CrNb<sub>5</sub>Se<sub>8</sub> (space group Pm); DFT (r2SCAN); bulk modulus 65 GPa
Ti<sub>4</sub>Co<sub>7</sub>Si<sub>4</sub> (space group C2/c); DFT (r2SCAN); bulk modulus 208 GPa
SrTh2SnBiSb (space group P3m1); r2SCAN+rVV10; bulk modulus 57 GPa
B<sub>2</sub>AsP (space group I-42d); DFT (r2SCAN); bulk modulus 155 GPa
TaNbC (space group P-3m1); DFT (r2SCAN); bulk modulus 250 GPa
YBi<sub>2</sub>Cu<sub>2</sub>O<sub>4</sub> (space group I4/mmm); r2SCAN+rVV10; bulk modulus 76 GPa
Mg6Pd5HfBr36 (space group P321); DFT (r2SCAN); bulk modulus 13 GPa
Sc3ZrC2NH2 (space group R3m); DFT (r2SCAN); bulk modulus 157 GPa
ZrGaAl<sub>2</sub> (space group P4/mmm); DFT (PBEsol); bulk modulus 107 GPa
Na<sub>2</sub>Ti<sub>4</sub>O<sub>9</sub> (space group P2<sub>1</sub>/m); r2SCAN+rVV10; bulk modulus 90 GPa
MgNi<sub>2</sub>F<sub>6</sub> (space group P-31m); r2SCAN+U+rVV10; bulk modulus 113 GPa
CuInPb<sub>2</sub> (space group Cmcm); DFT (r2SCAN); bulk modulus 50 GPa
RbSc<sub>3</sub>Ti<sub>2</sub>N<sub>6</sub> (space group P-3m1); DFT (r2SCAN); bulk modulus 177 GPa
monoclinic GaHgIn₂P₅Sn (space group P2₁); r2SCAN+rVV10; bulk modulus 73 GPa
PbZr<sub>2</sub>O<sub>6</sub> (space group Pc); DFT (r2SCAN); bulk modulus 145 GPa
La<sub>12</sub>Pd<sub>24</sub>Zn<sub>8</sub>Ga (space group Pm-3m); DFT (r2SCAN); bulk modulus 95 GPa
MgHg2Cd8RuS12 (space group P1); r2SCAN+rVV10; bulk modulus 63 GPa
Er3Cu3Sb4 (space group I-43d); DFT (r2SCAN); bulk modulus 86 GPa
Li<sub>2</sub>ScHfN<sub>3</sub> (space group P2/m); DFT (r2SCAN); bulk modulus 159 GPa
Li<sub>6</sub>Ba<sub>8</sub>Zn<sub>2</sub>NF<sub>23</sub> (space group I4/mmm); DFT (r2SCAN); bulk modulus 80 GPa
AlGe2As (space group P2221); r2SCAN+rVV10; bulk modulus 71 GPa
FeNiIn (space group F-43m); DFT (r2SCAN); bulk modulus 116 GPa
ordered Ga<sub>0.5</sub>Al<sub>1.5</sub>O<sub>3</sub> (space group P2<sub>1</sub>); DFT (r2SCAN); bulk modulus 250 GPa
RuOs3P8 (space group P2/m); DFT (r2SCAN); bulk modulus 217 GPa